cubic Cu4MoO5 in P-43m by HSE06 -> formation energy -1.03 eV per atom
tetragonal Cs2MgSnSe4 in I-42m by r2SCAN+rVV10 -> net magnetic moment 0.00 μB per atom
triclinic Zn16SnSi15N32 in P1, start: r²SCAN, carriers: electrons by G0W0 from r2SCAN, with spin-orbit coupling where it matters, averaged at 300 K -> mean electron mass by G0W0 0.33 mₑ
Cs2WO4 in Fmm2, (100) surface by r2SCAN+rVV10 -> surface energy 0.23 J/m²